Calculated properties

ordered MgGe₀.₅Sn₀.₂₅Si₀.₂₅N₂ (space group P1, no. 1); optB88-vdW; volume per atom 12.5 Å^3/atom